DFT (r2SCAN) gives a Ga atom (bonded to 4 O; 3.52 Å from the defect) at interstitial H (charge -1; as a hydroxyl; nearest metals Zn at 2.3 Å, Zn at 2.5 Å, In at 2.6 Å, In at 2.6 Å and Ga at 3.0 Å) in a-InGaZnO4 obtained at a quenching rate of 3 K ps⁻¹ (remark: such values missed their lab check; a learned potential made the glass; it may ionize in a larger cell; metals trap two of the electrons, and in HSE06 such forms are almost never as stable as charge +1; the sign means little, as η is near 1) a ⁷¹Ga QCC (C_Q) of -13.8 MHz and a quadrupole asymmetry parameter η of 0.90.